{"formula": "Mo2S2SeTe", "sg": "P3m1", "case": "+2% uniaxial strain along [11-20]", "xc": "PBE+D3(BJ)", "energy relative to the unstrained cell [meV/atom]": 4.016, "uniaxial stress, positive in tension [GPa]": 3.400}
{"formula": "Hf3Nb2O10 (hafnium niobium oxide)", "sg": "I4/mmm, tetragonal", "case": "+1.2% (001) biaxial strain", "xc": "r²SCAN", "volume [Å³/atom]": 10.7}
{"formula": "Cs2CrV4O13 (cesium chromium vanadium oxide)", "sg": "Cm, monoclinic", "xc": "PBE+U", "calculated gap between filled and empty bands at the mesh's k-points, which can be wider than the band gap (0 if under 0.1 eV) [eV]": 0.99}
{"formula": "HfPtSi (hafnium platinum silicide)", "sg": "F-43m, cubic", "xc": "PET-MAD-S 1.6+D3(BJ) (machine-learned potential)", "remark": "without LO-TO splitting", "highest zone-center phonon frequency [cm-1]": 286}